## (101)-oriented alpha-cristobalite SiO2 with 4.9 Q3 Si-OH surface sites per nm², band of the bend of OH bonded to Hf and Si (mixed with the Si-O stretch of OH bonded to Si; bend of OH bonded to Si; the higher in wavenumber of 2 such; 2 modes per cell) at the reacting site before the step Hf-O-H* + ZnEt2 → Hf-O-ZnEt* + C2H6 (earlier: HfCl4 binds at O-H and loses Cl as HCl, then H2O replaces the grafted group's Cl with OH, releasing HCl (three times)), lateral cell size 1.6 nm²
r2SCAN+rVV10 results
remark: not checked against measurements
IR intensity per cell with the field normal to the surface: 18 km/mol